Simulation summary

When Pd2Si [P-62m] (Fe2P-type structure, in tension along [0001], other stresses relaxed) is calculated with r2SCAN, the stiffness of the softest long-wavelength acoustic mode at a tensile strain of 10% is 18.3 GPa.

We ran HSE06//r2SCAN+rVV10 on originally adsorbate-free amorphous Al₂O₃ following an uptake of 5.4 HCl per nm² (1.11 nm² cell) (remark: a rebuilt layer, which a real surface needn't reach; one patch of a glass that a learned potential made) and found that its local LUMO energy in the slab's upper half (vacuum level as zero) is -2.70 eV.

We ran harmonic transition-state theory on rev-vdW-DF2 on the reaction H2* → 2 H* on Si-terminated PtSi(011) (axes b < a < c) precovered with 12.7 Pt per nm² (1.58 nm² cell) (remark: this method missed its lab check on clean surfaces' barriers; the layer has a lower arrangement that the search missed; the surface itself rearranges; counts from the reactant's rearranged layer; the layer is metastable) and found that its log10 of the reactive sticking probability at 300 °C is -0.5.

We ran RPBE//rev-vdW-DF2 on SiH₃CH₃(ads) → SiH₂CH₃(ads) + H(ads) on Si-terminated CoSi₂(111), CH₂CHCH₂-precovered at 6.3 nm⁻² (1.12 nm² cell) (remark: the surface itself rearranges; the search may have missed a lower arrangement of the layer; no saddle was found on the path; it binds differently on the clean surface) and found that its highest energy along the proposed pathway minus the clean-surface value, both relative to the gas phase is 2.15 eV.

When an ordered monolayer of the amine C10H6F17N (R-NH2 → RNH2*, R = 1H,1H,2H,2H-perfluorodecyl) on clean rhodium (111) surface (2.3 molecules per nm², 1 per cell) is calculated with BEEF-vdW on rev-vdW-DF2 geometries (remark: not checked against measurements), the per-molecule reaction energy ΔE_r (from the uncoated surface and gaseous reactant, ΔE_r < 0 favorable) is -1.59 eV and the work function of the bare surface is 5.36 eV.

When antipolar orthorhombic (Pbca) Hf0.5Zr0.5O2 with Mg on 3.12% of the cation sites and compensating vacancies on 1.56% of the O sites (clamped to the polar phase's (001) plane at +1% biaxial strain, in its own lowest orientation, one quasi-random Zr16Hf15MgO63 cell) is calculated with LDA (remark: not checked against measurements), the calculated energy band gap (counting any defect levels) is 3.81 eV.

When an O-on-Se substitution complexed with a Se vacancy in 2H-tungsten diselenide (2H polytype, at the measured lattice, charge 0, C3v symmetry, local vibrational mode: the 2nd highest of 2, 2-fold degenerate) is calculated with r2SCAN, the harmonic ¹⁶O → ¹⁸O isotope shift for the defect O atom is -26.9 cm⁻¹.

When the reaction Y-O-H* + ZnEt2 → Y-O-ZnEt* + C2H6 (next cycle's ligand exchange; following O-H* + YCp3 → O-Y(C5H5)2* + CpH and then O-Y(C5H5)2* + H2O → O-Y(C5H5)(OH)* + CpH and then O-Y(C5H5)(OH)* + H2O → O-Y(OH)2* + CpH; the grafted Y is bonded to three O and one OH of the surface) on (101) surface of α-cristobalite SiO₂ with 4.9 Q³ silanols per nm² (1.63 nm² cell) is calculated with transition-state theory on r2SCAN+rVV10 (remark: this method missed its lab check on barriers; a surface group had already gained or lost an atom, unlike in the equation; the reference surface relaxed to a lower form; the starting fragment isn't quite the equation's), the log10 reaction rate (s⁻¹ per free site, from the gas, 1 Torr, 200 °C) is -2.0, the log10 reaction rate (s⁻¹ per free site, from the gas, 1 Torr, 300 °C) is -1.5, the log10 reaction rate (s⁻¹ per free site, from the gas, 1 Torr, 400 °C) is -1.2, the common logarithm of the rate coefficient in s⁻¹ for reaction from the adsorbed state at T = 100 °C is -3.9, the common logarithm of the rate coefficient in s⁻¹ for reaction from the adsorbed state at T = 200 °C is -0.2 and the common logarithm of the rate coefficient in s⁻¹ for reaction from the adsorbed state at T = 300 °C is 2.1.

When an In atom (bonded to 5 O; 3.04 Å from the defect) at interstitial H (charge +1; as a hydroxyl; nearest metals In at 2.6 Å, In at 2.7 Å, In at 3.0 Å, In at 3.1 Å and In at 3.1 Å) in amorphous indium zinc oxide with an atomic In:Zn ratio of 2:1 is calculated with r2SCAN (remark: not checked against measurements; a learned potential made the glass; includes a lasting rearrangement of the glass; without the cell's charged background, about 0.2 eV higher per unit of positive charge; with the core hole its sign may differ), the initial-state contribution to the In 1s binding energy shift from the average over In atoms in the defect-free film is -0.08 eV and the defect-induced initial-state shift in the In 1s binding energy of the same atom is 0.01 eV.

When an O atom (bonded to 1 Ga and 3 Zn; 3.04 Å from the defect) at two interstitial H from a split H2 (charge 0; as one H on metal and a hydroxyl; the metals nearest to either H are Zn at 1.7 Å, In at 2.1 Å, Zn at 2.5 Å, Zn at 2.5 Å and In at 2.7 Å) in InGaZnO₄ quenched into the amorphous state at 270 K ps⁻¹ is calculated with r2SCAN (remark: not checked against measurements; a learned potential made the glass; with the core hole its sign may differ), the initial-state contribution to the O 1s binding energy shift from the average over O atoms in the defect-free film is 0.23 eV and the defect-induced initial-state shift in the O 1s binding energy of the same atom is 0.00 eV.

When an O atom (bonded to 1 In and 3 Zn; 2.64 Å from the defect) at an O vacancy with one H 2.9 Å away (charge -1; as H on metal; the missing O was bonded to 1 In and 3 Zn; the metals nearest to the vacant site are Zn at 1.5 Å, Zn at 1.6 Å, Zn at 1.9 Å, In at 2.7 Å and In at 2.9 Å) in amorphous indium zinc oxide with an atomic In:Zn ratio of 1:2 is calculated with r2SCAN (remark: such values missed their lab check; a learned potential made the glass; metals trap two of the electrons, and in HSE06 such forms are almost never as stable as charge +1), the C_Q (e²qQ/h) of ¹⁷O is 3.19 MHz and the η (EFG) is 0.59.

We ran r2SCAN on a Ga atom (bonded to 4 O; 3.74 Å from the defect) at an O vacancy holding two H (charge 0; as two H on metals; the missing O was bonded to 1 In, 1 Ga and 1 Zn; nearest metals Zn at 1.8 Å, Ga at 2.1 Å, In at 2.6 Å, Ga at 3.1 Å and Ga at 3.2 Å) in amorphous In-Ga-Zn-O (In:Ga:Zn = 1:2:1) (remark: such values missed their lab check; a learned potential made the glass) and found that its ⁷¹Ga quadrupolar coupling constant C_Q is 17.6 MHz and its η (EFG) is 0.50.